gaseous CHCl=CHCl⁻ (doublet, much stretched, anion of: (Z)-1,2-dichloroethylene) was studied in ωB97X-D3(BJ), where its zero-point energy equals 0.803 eV, its lowest harmonic wavenumber equals 8 cm-1 and its highest harmonic wavenumber equals 3292 cm-1. the first transition state in the aqueous cleavage of the Si-Si bond of Si(SiH3)2(OH)-SiH3 (a cluster model of silicon) by water (4 further explicit waters, in pure water, associative path; at this point: Si-O forms and 2 H transfers) was studied in B3LYP-D4/C-PCM, where its Si-Si distance (bond to the leaving group) equals 2.360 Å, its magnitude of the imaginary frequency equals 450 cm-1, its Si-O distance (forming bond) equals 1.890 Å and its angle between the forming bond and the bond to the leaving group equals 92 degrees. Within ωB97X-D3(BJ), gaseous CF3CF2CHF2 (name: 1,1,1,2,2,3,3-heptafluoropropane) is found to have a least positive Hirshfeld charge on one F atom of -0.08 e, a most positive Hirshfeld charge on one F atom of -0.06 e, a Hirshfeld charge on the CH group of 0.18 e, a least positive Hirshfeld charge on one C atom that bears no H of 0.09 e and a most positive Hirshfeld charge on one C atom that bears no H of 0.20 e. Within r2SCAN ΔSCF on r2SCAN+rVV10 geometries, a C atom (bonded to 2 O and C, and to Si of the surface) of intact adsorbed CF3COOH on adsorbate-free (111) surface of CoSi2 with Si/Co/Si as its top three atomic layers (coverage 0.91 × 10¹⁴ cm⁻²) (remark: not checked against measurements; at best metastable, as a reacted form is lower) is found to have a core-level C 1s binding-energy shift (relative to C bonded to 2 O and C in gaseous CF3COOH, after adding the adsorbate-free surface's work function) of -3.86 eV, an initial-state part of the C 1s shift (relative to C bonded to 2 O and C in gaseous CF3COOH, after adding the adsorbate-free surface's work function) of 0.12 eV and a final-state (screening) part of the C 1s shift (relative to C bonded to 2 O and C in gaseous CF3COOH, after adding the adsorbate-free surface's work function) of -3.98 eV.